compound; case; theory; Si–F(leaving group) Wiberg bond index; IAO-derived charge of the silicon center [e]; leaving F atom charge (IAO) [e]; Si-O Wiberg bond order (forming bond)
the first transition state in the aqueous cleavage of the Si-F bond of Si(SiH3)3-F (a cluster model of silicon after a halogen's etch) by water; "6 further explicit waters, in pure water, associative path; at this point: Si-O forms and H transfer"; ωB97M-V/SMD//B3LYP-D4; 0.39; 0.57; -0.68; 0.38